Calculated properties

1. RuTi2O6 (space group P312), in the unit cell of TaTi2O6: HSE06 net spin moment 0.22 μB/atom
2. HfCuSiP (space group P4/nmm): r2SCAN average DOS within approximately ±0.2 eV of the Fermi level 0.155 states/eV per atom